DFT results

formula  system  theory  result
Si(100)-(2×1), with one H on each dimer atom  etch step (*Si)2(*SiH)Si• + SF6(g) → (*Si)2(*SiH)SiF + SF5(g) (the dangling bond taking F from SF6), 1.18 nm² cell  r2SCAN+rVV10  Si-F distance at the transition state (a bond that the reaction forms) 2.33 Å; scissile F–S bond length in the transition structure 1.75 Å; lower bound for the imaginary wavenumber at the transition state 449 1/cm
β-Si₃N₄(0001) surface with 6.0 Si-H and 6.0 NH groups per nm²  etch step (*N)2(*NH)SiH + HF(g) + NH3(g) → (*N)2SiHF···*NH2 + NH3(g) (HF adding across the Si-N back bond (to *NH), with NH3 as the proton's relay), 1.50 nm² supercell  r2SCAN+rVV10  Si-F distance at the transition state (a bond that the reaction forms) 1.76 Å; transition-state N-H distance, shorter of the two bonds made 1.01 Å; N-H bond length at the saddle point, longer of two new bonds 1.28 Å; scissile F–H bond length in the transition structure 2.23 Å; scissile N–H bond length in the transition structure 1.36 Å; lower bound for the imaginary wavenumber at the transition state 956 1/cm